DFT results

crystal  space group  system  method  remark  result
gas-phase ion-pair formation e⁻ + SiMe3(CF3) → SiMe2(CF3)⁺ + CH3⁻ + e⁻  -  -  ωB97M-V//ωB97X-D3(BJ)  not checked against measurements  0 K thermochemical threshold energy 11.16 eV
the first intermediate in the aqueous cleavage of the Si-F bond of SiH3-F by water  -  3 further explicit waters, in pure water, associative path; at this point: adduct  B3LYP-D4/C-PCM  -  Si–F distance to the leaving group 1.670 angstrom; interatomic distance between Si and O in the new bond 2.375 angstrom; entering group–reaction centre–leaving group bond angle 178 degrees
ZnInGaO$_{4}$  R3m  interstitial boron, growth conditions chosen to minimise the dopant's formation energy, B chemical potential -2.19 eV referenced to the element  r²SCAN with HSE06 band edges  a lower state may be missing; an unsure finite-size correction; not checked against measurements  defect formation energy of the +3 charge state for E$_{F}$ at the valence band edge -5.38 eV; E$_{form}$ (E$_{F}$ at midgap) -0.83 eV
S replacing Al at the (101)[010] STGB in θ-CuAl$_{2}$  -  most stable site, solute coverage of 1 atom per 0.92 nm²  r2SCAN  a lower structure of the clean boundary exists  nearest Al neighbor distance of the S solute 2.33 angstrom; nearest Cu neighbor distance of the S solute 2.70 angstrom; Bader charge of the S solute -1.58 e; site volume of the S solute from Voronoi tessellation 18.0 Å^3
near-interface Si dangling bond (back bonds: 2 N, 1 O) in Si$_{4}$O$_{5}$N$_{2}$ on Si(001)  -  1.9 Å into the amorphous Si4O5N2 from interface 1, total charge +1, reaction: Si-H + H on an anion → bare Si + H2  HSE06 + transition-state theory with a kT/h prefactor  one path at one site in one model; the bonds that change differ from those named; the reactants have a lower arrangement; not checked against measurements  log10 of the ZPE-corrected forward rate constant in s⁻¹ at 125 °C 2.7; log10 of the ZPE-corrected forward rate constant in s⁻¹ at 400 °C 7.1
gas-phase dissociative ionization e⁻ + Et2O → OEt + C2H5⁺ + 2 e⁻  -  parent molecule: diethyl ether  ωB97M-V//ωB97X-D3(BJ)  a structure keeps a stray imaginary mode  0 K thermochemical threshold energy 11.52 eV
α-cristobalite SiO2(101) with 4.9 single silanols per nm²  -  C atom (in C9H24HfN3; bonded to 3 H and N; one of 3 alike) of the adsorbed product of the step O-H* + Hf(NEtMe)4 → O-Hf(NEtMe)3* + HNEtMe, coverage 0.61 per nm²  r²SCAN ΔSCF on r²SCAN+rVV10 geometries  not checked against measurements; the product may have lower forms  ΔBE(C 1s) relative to C bonded to 3 H and 1 N in Hf(NEtMe)4(g) -0.19 eV; ΔBE_initial-state(C 1s) vs. C bonded to 3 H and N in Hf(NEtMe)4(g) 0.40 eV; screening contribution to the C 1s binding energy shift with respect to C bound to 3 H and N in gaseous TEMAH -0.59 eV
free-standing HfO$_{2}$ slab (parent phase: tetragonal P42/nmc, orientation: (001), cation layers: 6)  -  clean slab, indexed to a 3.6 × 3.6 × 5.2 Å bulk cell  HSE06 on r²SCAN+rVV10 geometries  this method missed its lab check; the k-mesh can miss a band edge  depth of the bulk valence band maximum below the average of the two surface vacuum levels 9.04 eV
2L BN (parallel, Ab/Bc)  -  under a normal load of 1 GPa, stacking sequence read from the bottom, uppercase = anion  optB86b-vdW  not checked against measurements; sensitive to the choice of valence shells  interlayer separation measured between the facing planes of atoms 3.183 angstrom
SiO$_{2}$/strained-Si$_{0.75}$Ge$_{0.25}$(001) (in-plane lattice constant of Si)  -  Si atom (bonded to 4 Si at 2.33 to 2.36 Å; 2.1 Å into the Si0.75Ge0.25 from the interface) in a stack  HSE06  one small model of the interface; the alloy is an ordered stand-in  silicon partial atomic charge (IAO scheme, ground state) -0.15 e
wurtzite ZnO  -  substitutional bismuth on the zinc site, defects of charge +1 at 1 × 10²⁰ cm⁻³, no scattering by free electrons or holes  PBEsol (partly with r²SCAN force constants) + T-matrix and Boltzmann transport  the same calculation in r2SCAN missed its lab check on dopants that give free carriers; the defect's scattering is probably a little low; the longest shear waves are probably too slow  mean phonon-defect scattering rate τ⁻¹ at a frequency of 0.5 THz 0.38 ns⁻¹; mean phonon-defect scattering rate τ⁻¹ at a frequency of 1 THz 15 ns⁻¹
hafnon (HfSiO$_{4}$)  -  substitutional zinc on the silicon site  DD-RSH-CAM  this charge state isn't settled  r$_{min}$(Zn–O), charge state q = 0 1.81 angstrom; Zn displacement from the ideal lattice site, charge state 0 0.08 angstrom; r$_{min}$(Zn–O), charge state q = -1 1.81 angstrom; Zn displacement from the ideal lattice site, charge state -1 0.24 angstrom; r$_{min}$(Zn–O), charge state q = -2 1.86 angstrom; Zn displacement from the ideal lattice site, charge state -2 0.00 angstrom